Simulation summary

Compound  Space group  Method  Hydrogenic donor binding energy [meV]  Effective donor Bohr radius aD [Å]  ε_static (point-charge screening)
AlB4O6N  P6_3mc  r²SCAN  280.13  4.1  6.5
CdAs2O6  P-31m  r²SCAN  45.63  15.2  10.4
α-CaSiO3  C2/c  r²SCAN  132.37  6.4  9.1
cubic Ca3PCl3  -  r²SCAN+rVV10  120.29  6.9  9.1
HfK2TeO6  Fm-3m  r²SCAN  33.04  13.8  15.6
Ga7Mg2Li7O16  Pc  r²SCAN  165.68  6.7  6.5